First-principles data

r²SCAN+rVV10 gives InPO4 (Imma) a net magnetization of 0.00 μ_B/atom.

RPBE gives the (111) ScNiPt6 surface (Fm-3m) a RPBE-calculated hydrogen adsorption energy ΔE_H* of -0.45 eV, a DFT-RPBE OH adsorption energy of -0.53 eV and a DFT-RPBE adsorption energy of atomic hydrogen minus that of OH of 0.08 eV.

r²SCAN+rVV10 predicts that SrLaYScO5Cl (Pcca) has a mass density of 5.06 g/cm^3, an energy relative to the most stable decomposition products of 69 meV/atom and an atomization energy per atom of 6.65 eV atom⁻¹.

r²SCAN predicts that Ti2Pt3B6 (R-3m) (non-spin-polarized) has a V/N of 10.1 A^3/atom.

r²SCAN gives Rb2Pt2CuAg (Pmmn) a bulk modulus B of 41 GPa.

r²SCAN gives Sr5In2Al3Sn (P-6m2) a calculated bandgap energy of 0.00 eV.

r²SCAN predicts that Na2Si2O5 (I4cm) has a Wulff-shape surface energy Σγ_hkl A_hkl/ΣA_hkl of 0.46 J/m2, a Wulff area ratio A_{hkl}/A_total for the dominant form of 85 % and a degree of flatness of the equilibrium particle shape of 1.

r²SCAN gives the (110) Ti2Ir2Au2Al surface (I4/mmm) (slab: large) an adsorption energy E_ads of F at the r2SCAN level of -1.82 eV.

optB86b-vdW gives SnO (Cmcm) a formation energy of -1.35 eV atom⁻¹. When SnO (P4/nmm) is measured, the formation enthalpy is -280.7 kJ/mol (298 K).

r²SCAN predicts that HfPt7Cu (P312) has a shear modulus of 77 GPa and an E of 209 GPa.

r²SCAN gives V_Pt (q = 0) in Mg24Pt15Zn10 (R3m) a M_tot(with vacancy) − M_tot(pristine) of 0.00 μB.

r²SCAN+rVV10 predicts that H_i in B2AsP (Pca2_1) has a relaxation volume Ω_rel of an interstitial hydrogen atom of 7.8 Å^3 and a net cell magnetic moment change ΔM for one added H atom of 0.99 μB.

r²SCAN predicts that CsGaTe2 (C2/c) has a V/N of 42.0 A^3/atom.

HSE06 gives TaAsO4 (P2_1/c) a calculated minimum direct band gap of 4.71 eV.

r²SCAN gives Os4ZnAl6Ge (P2) a mass density of 10.61 g/cm^3, an energy relative to the most stable decomposition products of 37 meV/atom and an atomization energy per atom of 5.40 eV atom⁻¹.

r²SCAN+U+rVV10 gives the (13-1) Cu2AuO4 surface (C2/c) a specific surface energy of 1.44 J/m2.